In$_{2}$GaAl$_{2}$N$_{5}$ [I$\bar{4}$m2] by PET-OMAD-S (machine-learned potential) -> formation energy -0.67 eV/atom
AgCo$_{4}$NiGa$_{2}$ [R$\bar{3}$m] by PBEsol -> formation energy 0.02 eV/atom
LaRe$_{2}$B$_{2}$ [I4/mmm] by PBEsol -> formation energy -0.14 eV/atom
Ta$_{5}$VPt$_{2}$ [P$\bar{4}$m2] by MS-B86bl (remark: doubtful: it includes the strain energy of another functional's geometry) -> formation energy -0.46 eV/atom